Calculated properties

VWTa₂Te₈ (P3m1), +0.8% biaxial strain in the (0001) plane | r2SCAN+rVV10 | unit-cell parameter a 3.666 Å | unit-cell parameter c 28.02 Å | crystallographic density D_x 8.238 g/cc | mean NN distance 2.765 Å | shortest V–neighbor distance in the first coordination shell 2.724 Å | distance from V to its farthest first-shell neighbor 2.726 Å
MgSnO3 (P4/mbm) | DFT-PBEsol | strong-absorption edge at α = 10 × 10⁴ cm⁻¹ 3.536 eV | reflectance R at λ = 589 nm 13.79 % | n at 589 nm 2.173 | 589 nm extinction coefficient 0.122 | n at 193 nm 2.203 | 193 nm extinction coefficient 0.760
W₂N (P4₂/mnm) | AM05 | mean density of states in a window of roughly ±0.2 eV centred on E_F 0.632 states/eV per atom
Hf2ZrGeO8 (C2/m) | DFT (r2SCAN) | mean bond length between the Ge site and its 6 nearest neighbours 1.928 Å